Calculated properties

At the DFT-PBEsol level, tetragonal Al2CuNiPt2Ti2 (P-4m2) shows a density of states N(E) averaged over approximately EF ± 0.4 eV of 0.618 states/eV per atom.
According to DFT-PBEsol, substitutional cobalt on the nickel site (site 1 of 3) in hexagonal GeNi7 (P-6m2) (4.76% Co doping) has a density of states N(E) averaged over approximately EF ± 0.4 eV of 1.322 states/eV per atom, a spin polarization near the Fermi level of -40.33 %, a net μ_spin per cell of 8.844 μB and a largest local spin magnetic moment μ_spin of 1.826 μB.
At the HSE12s level, hexagonal AgAu5 (P-6m2) shows a density of states N(E) averaged over approximately EF ± 0.4 eV of 0.242 states/eV per atom.
At the r2SCAN+SOC level, neutral hydrogen in an interstitial position in trigonal Mg2Tl (P31m) (54-atom simulation cell) shows a density of states N(E) averaged over approximately EF ± 0.4 eV of 0.322 states/eV per atom.
At the DFT (LDA) level, orthorhombic GeScSn2 (Cmcm) shows a density of states N(E) averaged over approximately EF ± 0.4 eV of 0.429 states/eV per atom.
According to SCAN, tetragonal AlGa2Ru12 (I4/m) has a density of states N(E) averaged over approximately EF ± 0.4 eV of 1.124 states/eV per atom.
At the r2SCAN+SOC level, Pd4Zn2GaSn (P4/mmm) shows a density of states N(E) averaged over approximately EF ± 0.4 eV of 0.358 states/eV per atom.
At the DFT (r2SCAN) level, substitutional zinc on the silver site in hexagonal Ag2Al3Sr (P6/mmm) (substitution level 1/12) (remark: doubtful) shows a density of states N(E) averaged over approximately EF ± 0.4 eV of 0.244 states/eV per atom.
At the DFT (r2SCAN) level, a neutral strontium self-interstitial in tetragonal GeIn7Sr2 (P-4m2) (30-atom simulation cell) shows a density of states N(E) averaged over approximately EF ± 0.4 eV of 0.369 states/eV per atom.
According to r2SCAN+SOC, substitutional lutetium on the yttrium site (next to 2 Al, 10 Y and 1 Zn) in triclinic Al2Y8Zn (P-1) (substitution level 1/24) has a density of states N(E) averaged over approximately EF ± 0.4 eV of 0.957 states/eV per atom.
According to vdW-DF-cx, Mg2Rh2Al (P4/mbm) has a density of states N(E) averaged over approximately EF ± 0.4 eV of 0.272 states/eV per atom.
At the DFT-PBEsol level, orthorhombic GeNbSi2Ta2Ti3 (Amm2) shows a density of states N(E) averaged over approximately EF ± 0.4 eV of 0.776 states/eV per atom, a GH of 91.55 GPa, an aggregate Young's modulus Y (VRH) of 235.6 GPa, a highest Γ-point phonon frequency of the simulation cell of 424.7 cm-1, a formation energy referenced to the P-62m phases of Ti3Nb3GeSi2 and Ti3Ta3GeSi2 of -0.168 meV atom⁻¹ and a Poisson's ratio νH in the Hill approximation of 0.287.
According to DFT-PBEsol, neutral oxygen in an interstitial position in orthorhombic In3Mg2Rh (Pmma) (24-atom simulation cell) has a density of states N(E) averaged over approximately EF ± 0.4 eV of 0.368 states/eV per atom.
According to r2SCAN+D3(BJ)-ATM, substitutional carbon on the nitrogen site (site 2 of 2) in hexagonal N3Sc4Zn (P63/mmc) (16.7% C doping) has a density of states N(E) averaged over approximately EF ± 0.4 eV of 0.369 states/eV per atom.
At the DFT-PBEsol level, monoclinic Sc5Se8 (C2/m) shows a density of states N(E) averaged over approximately EF ± 0.4 eV of 0.316 states/eV per atom.
At the DFT (r2SCAN) level, a neutral silicon-site vacancy (5-fold site) in tetragonal Ba2Ga4Si3Zn (P-4m2) (30-atom simulation cell) shows a density of states N(E) averaged over approximately EF ± 0.4 eV of 0.342 states/eV per atom.
At the DFT (r2SCAN) level, monoclinic Ag2Li7Mg5Ni4 (Cm) shows a density of states N(E) averaged over approximately EF ± 0.4 eV of 0.397 states/eV per atom and a formation energy referenced to the P-3m1 phases of Mg6Ni2Ag and Li6Ni2Ag of -16.93 meV atom⁻¹.
At the optPBE-vdW level, I substituting for Te in TiSTe (P2/m) (1 in 8) shows a density of states N(E) averaged over approximately EF ± 0.4 eV of 0.482 states/eV per atom.
According to r2SCAN+rVV10, a neutral In-on-Zn antisite in Rh4NiZnIn2 (P4/mmm) (32-atom cell) has a density of states N(E) averaged over approximately EF ± 0.4 eV of 0.452 states/eV per atom, a spin polarization near the Fermi level of -34.76 %, a net μ_spin per cell of 7.702 μB and a largest local spin magnetic moment μ_spin of 1.131 μB.
At the HSEsol level, a neutral titanium antisite on the silver site in tetragonal AgAl2Ti (P4/mmm) (32-atom simulation cell) shows a density of states N(E) averaged over approximately EF ± 0.4 eV of 0.410 states/eV per atom.
According to DFT-PBEsol, tetragonal Au3CuTi2 (P4mm) has a density of states N(E) averaged over approximately EF ± 0.4 eV of 0.698 states/eV per atom, a spin polarization near the Fermi level of 15.43 % and a largest local spin magnetic moment μ_spin of 0.283 μB.
At the hybrid DFT (HSE06) level, neutral nitrogen in an interstitial position in cubic Hf2Pd (Fd-3m) (24-atom simulation cell) (remark: doubtful: the k-mesh, or the interpolation on it, may be too coarse) shows a density of states N(E) averaged over approximately EF ± 0.4 eV of 0.501 states/eV per atom.
At the DFT-PBEsol level, a neutral Ni vacancy (site 3 of 3) in Fe2Pt3Ni3 (Pmmm) (32-atom cell) shows a density of states N(E) averaged over approximately EF ± 0.4 eV of 0.952 states/eV per atom, a spin polarization near the Fermi level of -47.09 %, a net μ_spin per cell of 36.92 μB and a largest local spin magnetic moment μ_spin of 3.127 μB.
At the r2SCAN+SOC level, tetragonal As4CaCu4F4Pb3 (I4mm) shows a density of states N(E) averaged over approximately EF ± 0.4 eV of 0.349 states/eV per atom.